DFT results

When AsSeCl in #186 is calculated with LDA (remark: doubtful), the ε(0) is 33.